Computed values

Within rev-vdW-DF2, Al(N(CH3)2)2(acac) adsorbed on Al-terminated Ni2Al3(10-11) (acac: acetylacetonate) is found to have a longest C–O bond in the adsorbed species of 1.50 angstrom, a longest Al–N bond in the adsorbed species of 1.96 angstrom and a longest C–N bond in the adsorbed species of 1.49 angstrom.
Within rev-vdW-DF2, Ta(cyclo[CCHCHCHCH])(CO)4 adsorbed on N-terminated ε-TaN(10-11) (remark: an adsorbate's ring lies on the surface, and has nearly left its metal; some starts fell apart, so it may be short-lived) is found to have a longest C–O bond in the adsorbed species of 1.36 angstrom.